DFT results

tetragonal Sr3Lu2Ag2O5Se2 in I4/mmm, no. 139 was studied in SevenNet-l3i5 (machine-learned potential) (remark: without LO-TO splitting), where its highest zone-center phonon frequency equals 695 cm⁻¹.

Within r2SCAN, ZnScTlSSe3 in P1 (remark: without LO-TO splitting) is found to have a highest zone-center phonon frequency of 338 cm⁻¹.